Simulation summary

interstitial C at the asymmetric 35.4° grain boundary (1 -4 1)/(-11 -4 5) (Σ27) in fcc Cu, site ranked 59 of 65 from the most stable by a learned potential, 1.23 solute atoms per nm²
functional: RPBE
remark: not checked against measurements
energy of segregation from the most favorable bulk Cu site (negative for exothermic segregation): -0.11 eV